Simulation summary

Compound & Symmetry & System & Functional & Remark & Result \\
\hline
CuIrLa & No. 12 & neutral H interstitial defect (H_i), 36-atom supercell, elemental reference states & optPBE-vdW & doubtful: it includes the strain energy of another functional's geometry & defect formation energy 0.40 eV \\
AgAu3Hg2O8 & P-1 & - & DFT-PBEsol & doubtful & hole mass (harmonic mean over directions) 3.349 m_e \\
Pb2SeTe & P2/m & (110) surface, 3.8 Å film & DFT-PBEsol & - & surface energy 0.50 J/m² \\
Hf5TaFe4 & P4/mmm & (110) surface, 4.4 Å film & PBEsol+DMFT & - & largest lasting moment of a d shell in the paramagnet 0.510 μB; largest instantaneous moment of a d shell 1.796 μB; mass enhancement of the quasiparticles 1.332 \\